First-principles data

Co (cobalt metal) (space group #225), adsorbed Cl* on the (111) facet, vicinal (332) face without reconstruction, 11.3 Å terraces separated by close-packed B ledges (triangular microfacets), one Cl per 7.3 Å of ledge, occupying an hcp hollow at the centre of the terrace and bonding to 3 terrace Co by DFT-PBEsol => magnetic moment of Cl 0.1 μB